DFT results

According to r²SCAN, Zn substituting for In in Ba4In2O (I41/amd) (1 in 8) has a unit-cell parameter a of 5.497 Å, a lattice constant c of 30.80 Å, a ⟨dNN⟩ (dopant site, 12-fold coordination) of 3.747 Å and a ΔV_atom/V_atom of -0.612 %. According to r²SCAN, the Pd₂AuSn₄ (110) surface (C2/m, #12) (thickness t = 11.2 Å) has a work function Φ of 4.45 eV. According to HSE06, a neutral O vacancy (V_O) (next to 2 Mo) in Ba₂MoO₄ (I4/mmm, #139) (35-atom supercell) has a N(E) within ~0.4 eV of EF of 0.354 states/eV per atom. According to r²SCAN+rVV10, a sheet of WMo2S3Te3 (Cm) (1 layer) has an electron band mass of 0.59 mₑ. According to HSEsol, the Mg₃SeTe₂ (010) surface (Cc, #9) (thickness t = 20.0 Å) has a calculated VBM–CBM gap of 3.11 eV. At the r²SCAN level, a neutral Si antisite on the Co site (Si_Co) in CoAlSi (P2₁/m, #11) (36-atom supercell) shows a N(E) within ~0.4 eV of EF of 0.395 states/eV per atom. According to GGA-PBEsol, K3RbCl8F4 (I4/mmm) has an electron band mass of 0.48 mₑ. According to HISS, chalcopyrite MgSnSb₂ has a calculated Eg^dir of 1.282 eV. At the GGA-PBEsol level, the Mo₂N₃ (010) surface (Cm, #8) (thickness t = 4.3 Å) shows a surface energy γ of 2.59 J/m2. At the r²SCAN+D3(BJ)-ATM level, Cu₂ZnSnSeTe₃ (Cm, #8) shows an average volume per atom of 26.8 Å3/atom. According to GGA-PBEsol, the (11-20) surface of InGa4P5 (R3m) (3.9 Å film) has an electron affinity χ of 3.79 eV. According to HSE06, a neutral Ga vacancy (site 1 of 4) in Ga4N3As (Pmn21) (32-atom cell, from the pure elements) (remark: doubtful: it includes the strain energy of another functional's geometry) has a ΔEf of 5.29 eV.